Simulation summary

HSE06 predicts that the (Na_Mg–Vac_Mg) defect complex in MgO (magnesium oxide) (charge -1, spin 1, about C2v symmetry, nucleus: Na with 6 O at 2.21 to 2.25 Å, part of the defect, 2.25 Å from the atom with the most spin) (remark: the isotropic part lacks core polarization) has a ²³Na isotropic hyperfine coupling constant of -3.04 MHz and an anisotropic ²³Na hyperfine constant b (A∥ = a + 2b) of -0.75 MHz.
rev-vdW-DF2 predicts that solid Mo(C5H5)(allyl)(CO)2 (molecular lattice, sp. gr. P21/c, primitive-cell Z = 8, hypothetical packing borrowed from the Cr congener, ordered version of a disordered structure) has a frequency of the lowest optical mode at the Γ point of 11 cm⁻¹.
HISS predicts that a near-interface B–H complex (B on the Si site) in Si4O5N2/Si(001) (in the silicon, 1.1 Å away from interface 1) (remark: one site in one model; not checked against measurements) has a passivation reaction energy ΔEr (products minus reactants, H2 molecules as the atom reservoir, EF at mid-gap of Si) of -1.02 eV.
r2SCAN with half a core hole gives an O atom (of a hydroxyl; neighbours In at 2.18 Å (which has 6 O), In at 2.35 Å (6 O), In at 2.36 Å (6 O); H at 0.974 Å; 0.97 Å from the defect) at interstitial H (charge +1; as a hydroxyl; nearest metals In at 2.7 Å, In at 2.8 Å, In at 2.9 Å, In at 2.9 Å and In at 3.0 Å) in a-InGaZnO (In:Ga:Zn = 2:3:1) (1 eV broadening, energies calibrated against the measured ZnO peak) (remark: such values missed their lab check; a learned potential made the glass) an oxygen K-edge XAS onset (0.25 Mb cross-section threshold) of 533.46 eV, an O K-edge XAS centroid (528–548 eV) of 539.55 eV, a photon energy of the 1st of 4 absorption maxima at the oxygen K edge of 534.7 eV, an O K-edge absorption peak energy (2nd of 4 peaks) of 536.9 eV, an energy of the 3rd of 4 peaks in the O K-edge XAS spectrum of 538.9 eV and an energy of the 4th of 4 peaks in the oxygen K-edge X-ray absorption spectrum of 541.6 eV.